Computed values

Y₄Ir₇Ga₆ (space group Im-3m, cubic) by r2SCAN → maximum phonon frequency ω_max at the Gamma point (no NAC) 231 cm⁻¹, wavenumber of the softest optical phonon 63 cm⁻¹, Y vibrational wavenumber (in phase with its own images) 155.5 cm⁻¹
Mg3Si4O10(O2) (space group Cc) by r²SCAN+rVV10 → maximum phonon frequency ω_max at the Gamma point (no NAC) 1103 cm⁻¹, dominant Raman peak position (700–1400 cm⁻¹ window) 735 cm⁻¹, Raman scattering efficiency of the strongest peak in the 700–1400 cm⁻¹ range 16.6 10⁻⁹ per cm and steradian, area of the most intense Raman band in the 700–1400 cm⁻¹ range as a percentage of the full-spectrum area 19 %, total Raman scattering efficiency in the 700–1400 cm⁻¹ range (excluding LO modes) 25.6 10⁻⁹ per cm and steradian
YRh₅ (space group P6/mmm, hexagonal) by r2SCAN → maximum phonon frequency ω_max at the Gamma point (no NAC) 273 cm⁻¹, wavenumber of the softest optical phonon -38 cm⁻¹
monoclinic double perovskite Sr₂MnTeO₆ by r2SCAN → maximum phonon frequency ω_max at the Gamma point (no NAC) 686 cm⁻¹, strongest IR peak intensity normalized to the sum of all IR intensities 12 %, integrated intensity of the strongest infrared band 785 km/mol per formula unit, volume-normalised total infrared band strength 50.07 km/mol per Å³
CeMn₃Cr₄O₁₂ (space group Im-3, cubic) by r²SCAN+U → maximum phonon frequency ω_max at the Gamma point (no NAC) 651 cm⁻¹, strongest IR peak intensity normalized to the sum of all IR intensities 62 %, integrated intensity of the strongest infrared band 9835 km/mol per formula unit, volume-normalised total infrared band strength 78.45 km/mol per Å³, frequency of the most intense IR-active mode 545 cm⁻¹
Li₃SbO₄ (space group I-43m, cubic) by r2SCAN → maximum phonon frequency ω_max at the Gamma point (no NAC) 768 cm⁻¹, dominant Raman peak position (700–1400 cm⁻¹ window) 768 cm⁻¹, Raman scattering efficiency of the strongest peak in the 700–1400 cm⁻¹ range 236.8 10⁻⁹ per cm and steradian, area of the most intense Raman band in the 700–1400 cm⁻¹ range as a percentage of the full-spectrum area 46 %, total Raman scattering efficiency in the 700–1400 cm⁻¹ range (excluding LO modes) 271.3 10⁻⁹ per cm and steradian
ScNbP (space group Pnma, orthorhombic) by r2SCAN → maximum phonon frequency ω_max at the Gamma point (no NAC) 379 cm⁻¹, wavenumber of the softest optical phonon 132 cm⁻¹, RMS phonon frequency 249.4 cm⁻¹
LiErO2 (space group P21/c) by r2SCAN → maximum phonon frequency ω_max at the Gamma point (no NAC) 658 cm⁻¹, Raman scattering efficiency of the strongest peak in the 120–400 cm⁻¹ range 8.2 10⁻⁹ per cm and steradian, area of the most intense Raman band in the 120–400 cm⁻¹ range as a percentage of the full-spectrum area 7 %, total Raman scattering efficiency in the 120–400 cm⁻¹ range (excluding LO modes) 38.2 10⁻⁹ per cm and steradian